{"compound": "amorphous Al2O3-SiO2 (molar ratio 55:45)", "method": "r²SCAN with HSE06's shift", "remark": "a learned potential made the glass", "calculated Tauc gap [eV]": 5.942, "refractive index at 633 nm": 1.619}
{"compound": "amorphous Ga17Se83", "method": "r²SCAN+rVV10", "remark": "a learned potential made the glass", "harmonic heat capacity (100 K) [J/(g K)]": 0.228, "harmonic heat capacity (150 K) [J/(g K)]": 0.270, "harmonic heat capacity (200 K) [J/(g K)]": 0.290, "harmonic heat capacity (250 K) [J/(g K)]": 0.300, "harmonic heat capacity (300 K) [J/(g K)]": 0.307, "harmonic heat capacity (400 K) [J/(g K)]": 0.313}
{"compound": "amorphous Fe91Ta9", "method": "DFT (r2SCAN)", "remark": "a learned potential made the glass; some cells are partly ordered; this method failed its lab check", "vibrational thermal conductivity at 300 K [W/(m K)]": 0.74}
{"compound": "amorphous C43Si31H26 at 2.373 g/cm³", "method": "r²SCAN+rVV10", "remark": "a learned potential made the glass; this method failed its lab check; its conductivities tend to be low", "Allen-Feldman thermal conductivity at 300 K [W/(m K)]": 1.03, "thermal diffusivity at 300 K [mm²/s]": 0.526}